Co3Pd5 [P2/m] / PBEsol (remark: not the ground state) / density ρ 11.12 g/cc / mean nearest-neighbour distance 2.595 angstrom / a 5.304 angstrom / b-axis lattice constant 3.762 angstrom / lattice constant c 5.308 angstrom / conventional unit-cell parameter β 91.80 °
RbNaCdTe₂ [No. 13] / PBEsol / density ρ 4.502 g/cc / mean nearest-neighbour distance 3.086 angstrom
CSe₂ [No. 194] / r²SCAN+rVV10 / density ρ 5.694 g/cc / mean nearest-neighbour distance 2.302 angstrom / a 3.008 angstrom / lattice constant c 12.65 angstrom / shortest interatomic distance involving C 2.302 angstrom
VSn₂PtS₈ [No. 10] / r²SCAN+rVV10 / density ρ 4.941 g/cc / mean nearest-neighbour distance 2.477 angstrom / a 6.197 angstrom / b-axis lattice constant 3.554 angstrom / lattice constant c 11.29 angstrom / conventional unit-cell parameter β 90.07 °
Ba₂AlAgO₄ [No. 123] / HSE06 / density ρ 6.271 g/cc / mean nearest-neighbour distance 2.164 angstrom / a 3.900 angstrom / lattice constant c 8.243 angstrom / average of the 6 shortest interatomic distances from the Al site 1.995 angstrom
PtFe₁₅ [No. 221], uniaxial strain ∥ [001]: -0.5% / PBEsol / density ρ 9.484 g/cc / mean nearest-neighbour distance 2.420 angstrom / minimum distance from Pt to its nearest neighbors 2.506 angstrom / longest Pt–neighbour distance in the first coordination sphere 2.834 angstrom / mean transverse strain ε_trans 0.177 %
Cs₃RbNa₂BiAs [No. 156] / r2SCAN / density ρ 3.905 g/cc / mean nearest-neighbour distance 3.553 angstrom / a 5.680 angstrom / lattice constant c 12.39 angstrom / mean first-shell distance ⟨R⟩ for the Na site 3.531 angstrom
Cs₂RbTl₃I₆ [No. 12] / HSE06 / density ρ 4.709 g/cc / mean nearest-neighbour distance 3.627 angstrom / a 9.069 angstrom / b-axis lattice constant 15.70 angstrom / lattice constant c 9.069 angstrom / conventional unit-cell parameter β 109.5 °